compound & symmetry & system & method & remark & result \\
\hline
MgSc2Al9 & P4/mmm & neutral Al-on-Sc antisite, 48-atom cell, from the pure elements & DFT-HSE06 & doubtful: it includes the strain energy of another functional's geometry & defect formation energy 2.43 eV \\
cubic Br$_{6}$K$_{2}$U & Fm$\bar{3}$m & - & DFT-HSE06 & - & total magnetic moment per atom 0.22 Bohr magnetons per atom \\
Ti$_2$Te (1 0 0) surface & C2/m, #12 & d$_{slab}$ = 14.1 Å & DFT-r2SCAN & - & specific surface energy 0.77 J/m² \\
Cu4ZnAl & C2/m & (010) surface, 5.2 Å film & DFT-r2SCAN & - & specific surface energy 1.66 J/m² \\
CrCoP & Pnma & (010) surface, 5.2 Å film & DFT-r2SCAN & doubtful: it includes the strain energy of another functional's geometry & specific surface energy 2.24 J/m² \\
CdHg$_4$Se$_3$Te$_2$ & C2, #5 & Bi substitutional on Se (Bi$_\text{Se}$) (site 1 of 3), site fraction 1/9 & BEEF-vdW & doubtful: it includes the strain energy of another functional's geometry & substitution energy 1.31 eV \\
YScCu2O4 & P-3m1 & - & MACE-MPA-0+D3(BJ) (machine-learned potential) & - & softest optical mode frequency at q = 0 (negative if unstable) 35.63 cm⁻¹ \\
Mg$_8$Ag$_2$In (0 1 0) surface & Imm2, #44 & d$_{slab}$ = 7.1 Å & DFT-HSE06 & - & DOS within ~0.2 eV of E$_F$ 0.288 states/eV per atom \\
RbScTe$_2$ (11$\bar{2}$0) surface & P6$_3$/mmc, #194 & d$_{slab}$ = 10.6 Å & r²SCAN+D3(BJ) & - & computed energy band gap 1.24 eV \\
Ti2Fe3Sb2 & R3m & (11-20) surface, 6.3 Å film & DFT-HSE06 & - & computed direct band gap 0.484 eV \\
InNiSn & F$\bar{4}$3m, #216 & neutral In-on-Ni antisite (In$_\text{Ni}$), 24-atom supercell & DFT-r2SCAN & - & avg. 1NN radial relaxation around the defect (+ outward, − inward) 0.205 Å; largest displacement magnitude among host-lattice atoms 0.212 Å \\
VW3C4 & Fmm2 & - & DFT-r2SCAN & - & DOS within ~0.4 eV of E$_F$ 0.441 states/eV per atom \\